LDA (VWN) run on Rh₇In in #225, neutral In vacancy (VIn), supercell of 32 atoms finished: DOS within ~0.4 eV of E_F = 1.207 states/eV per atom
HSE06@PBE run on calcium selenate in #88, neutral Se vacancy (VSe), supercell of 24 atoms finished: theoretical occupied-unoccupied gap = 2.475 eV, net magnetic moment of the simulation cell (spin only) = 2 μB, largest local magnetic moment (spin contribution) = 0.347 μB